Calculated properties

With TASK, we obtain for the (010) surface plane of monoclinic PbSnSTe [P2$_1$/m] (thickness t = 4.3 Å) a calculated bandgap energy of 2.1 eV.

Calculations on SnGe7C2 [I-4m2] with HISS yield a calculated bandgap energy of 0.0 eV.